Within r2SCAN meta-GGA, Mo in solid solution in VN (vanadium(III) nitride) in P6̄m2, hexagonal (rich limits from the elemental reference phases or the onset of spontaneous vacancy formation, neglecting secondary compound phases) (remark: this method missed its lab check) is found to have an equilibrium Ea for V-vacancy-assisted diffusion from the ground-state site, V-rich of 7.43 eV and an equilibrium Ea for V-vacancy-assisted diffusion from the ground-state site, N-rich of 4.72 eV.